## bare Mo(110), reaction Ru(EtCp)2 → C14H17Ru* + H* (by C-H scission; Ru(EtCp)2 = bis(ethylcyclopentadienyl)ruthenium) at a full inhibitor layer of acetic acid (bound by AcOH → C2H3O* + O* + ½ H2; 3.9 per nm²), less one molecule per cell,, 1.54 nm² cell
optB88-vdW//r²SCAN+rVV10 results
remark: not checked against measurements
energy of the transition state with respect to the separated reactants: -0.18 eV
Ea from the adsorbed state: 1.19 eV
TS energy on the inhibited surface relative to that on the uninhibited surface, each at its best site: 2.31 eV
reaction energy from the separated reactants to the adsorbed products: -0.40 eV

## Si2N2O (Cmc21), F on O's site next to interstitial H, charge -1, spin 1/2, about Cs symmetry
r²SCAN on HSE06 geometries results
remark: this charge is never the stable one
total spin-up minus spin-down population of the F atoms: 0.07 electrons
total spin-up minus spin-down population of the H atoms: 0.19 electrons
total spin-up minus spin-down population of the N atoms: 0.17 electrons
total spin-up minus spin-down population of the O atoms: 0.04 electrons
total spin-up minus spin-down population of the Si atoms: 0.53 electrons

## neutral Mg atom interacting with a neutral Re atom in vacuum, b = 0 trajectory on the lowest electronic state found, as a function of relative translational energy
scalar-relativistic MP2 results
remark: not checked against measurements; lacks spin-orbit coupling, which matters here; less sure, as one determinant describes the pair poorly
turning-point distance for a collision energy of 1 eV: 2.450 Å

## polar o-Hf0.25Zr0.75O2 with 3.12% of the cations replaced by Ca and 1.56% of the O sites left vacant as compensation, fully relaxed (zero stress), one Zr24Hf7CaO63 SQS realization, single ferroelectric domain, Voigt axes 1 ∥ long lattice vector and 3 ∥ P counted from fluorite
HSE06 results
remark: not checked against measurements
d33: -1.3 pm/V
d31: -3.4 pm/V
d32: -2.6 pm/V
d15: -3.6 pm/V
d24: 6.7 pm/V
effective d33,f of a film clamped by its substrate, along c: -3.03 pm/V